compound & case & functional & remark & dissociation energy at 0 K [eV] \\
\hline
Cl⁺ elimination from NCl$_{2}$⁺ in vacuum to yield NCl & - & ωB97M-V//ωB97X-D3(BJ) & not checked against measurements & 4.95 \\
the gas-phase dissociation CHF=CF⁺ → CHF + CF⁺ & parent molecule: 1,2-difluorovinyl radical & ωB97M-V//ωB97X-D3(BJ) & not checked against measurements; a ground state's spin is unsure & 3.82 \\
unimolecular decomposition WCl$_{5}$(SH)⁻ → Cl⁻ + WCl$_{4}$(SH) in vacuum & - & ωB97M-V//ωB97X-D3(BJ) & not checked against measurements; far from the other functionals & 2.30 \\
H⁺ elimination from Ge$_{2}$H$_{6}$⁺ in vacuum to yield GeH$_{2}$(GeH$_{3}$) & - & ωB97M-V//ωB97X-D3(BJ) & not checked against measurements & 7.67 \\
HfCl(OH)⁺ formation from gaseous HfCl$_{2}$(OH)⁺ by neutral loss of Cl & - & ωB97M-V//ωB97X-D3(BJ) & not checked against measurements & 4.88 \\
Cl⁺ elimination from ZrCl$_{4}$(AsH$_{3}$)⁺ in vacuum to yield ZrCl$_{3}$(AsH$_{3}$) & - & ωB97M-V//ωB97X-D3(BJ) & not checked against measurements & 8.14 \\
the gas-phase dissociation Mo(C2H4)(CO)3⁺ → Mo(CO)3 + C2H4⁺ & - & ωB97M-V//ωB97X-D3(BJ) & not checked against measurements; far from the other functionals & 4.23 \\
unimolecular decomposition RhFCl$_{2}$⁻ → Cl⁻ + RhFCl in vacuum & - & ωB97M-V//ωB97X-D3(BJ) & not checked against measurements; a ground state's spin is unsure & 2.30 \\
the gas-phase dissociation TiCl3I⁻ → TiCl3⁻ + I & - & ωB97M-V//ωB97X-D3(BJ) & not checked against measurements; unsure, as CCSD(T) disagrees & 3.09 \\
Cl⁺ elimination from PCl$_{4}$⁺ in vacuum to yield PCl$_{3}$ & - & ωB97M-V//ωB97X-D3(BJ) & not checked against measurements & 7.05 \\
gas-phase dissociation Cu(acac)(SMe2)⁺ → Cu(SMe2) + acac⁺ (rearranged) & acac: acetylacetonato & ωB97M-V//ωB97X-D3(BJ) & not checked against measurements; the double hybrid and the other functionals disagree & 5.74 \\
gas-phase reaction TiF$_{2}$⁻ → TiF⁻ + F & - & ωB97M-V//ωB97X-D3(BJ) & not checked against measurements & 6.50 \\
gas-phase dissociation Co(CO)2(NO)(OH2)⁻ (in loosely held pieces) → Co(CO)(NO)(OH2)⁻ (as loosely held pieces) + CO & - & ωB97M-V//ωB97X-D3(BJ) & not checked against measurements; spin-contaminated & 1.26 \\
removal of a neutral OH fragment from Re(OH)$_{4}$⁺ in vacuum to leave Re(OH)$_{3}$⁺ & - & ωB97M-V//ωB97X-D3(BJ) & not checked against measurements; a ground state's spin is unsure & 3.73 \\
gas-phase dissociation Mo(acac)2⁻ (rearranged) → Mo(acac) + acac⁻ & acac: acetylacetonato & ωB97M-V//ωB97X-D3(BJ) & not checked against measurements; a ground state's spin is unsure & 3.31 \\
gas-phase dissociation MoCl3(NCMe)2⁻ (in loosely held pieces) → MoCl3(NCMe)⁻ + MeCN & NCMe: acetonitrile & ωB97M-V//ωB97X-D3(BJ) & not checked against measurements & 0.56 \\
gas-phase dissociation Zr(MeCp)(OMe)⁻ → Zr(OMe) + MeCp⁻ & - & ωB97M-V//ωB97X-D3(BJ) & not checked against measurements; a ground state's spin is unsure & 3.15 \\
GeClBr⁺ formation from gaseous GeClBr$_{2}$⁺ by neutral loss of Br & - & ωB97M-V//ωB97X-D3(BJ) & not checked against measurements & 2.94 \\
gas-phase dissociation GaF3(NCMe)⁻ → GaF2(NCMe)⁻ (as loosely held pieces) + F & NCMe: acetonitrile & ωB97M-V//ωB97X-D3(BJ) & not checked against measurements & 3.74 \\
the gas-phase dissociation Ru(CO)3(NCMe)⁺ → Ru(CO)2(NCMe)⁺ + CO & NCMe: acetonitrile & ωB97M-V//ωB97X-D3(BJ) & not checked against measurements; far from the other functionals & 1.45 \\
the gas-phase dissociation SiCl2(NH2)⁺ → SiCl(NH2) + Cl⁺ & - & ωB97M-V//ωB97X-D3(BJ) & not checked against measurements & 8.69 \\
the gas-phase dissociation Mg(CF3)2⁻ → Mg(CF3) + CF3⁻ & - & ωB97M-V//ωB97X-D3(BJ) & not checked against measurements & 2.32 \\
the gas-phase dissociation GeHMeCl2⁻ → GeMeCl2 + H⁻ & - & ωB97M-V//ωB97X-D3(BJ) & not checked against measurements & 3.42 \\
the gas-phase dissociation CuCp(PMe3)⁺ → CuCp⁺ + PMe3 & - & ωB97M-V//ωB97X-D3(BJ) & not checked against measurements & 2.82 \\